{"compound": "monoclinic ZrO2", "system": "magnesium–hafnium complex (Mg_Zr–Hf_Zr), charge -1, spin 1/2, about C1 symmetry, nucleus: Zr with 7 O at 2.03 to 2.25 Å, 2.2 Å from the atom with the most spin", "method": "HSE", "remark": "this charge is never the stable one; the isotropic part lacks core polarization", "⁹¹Zr anisotropic hyperfine coupling constant b (A∥ = a + 2b) [MHz]": 0.68}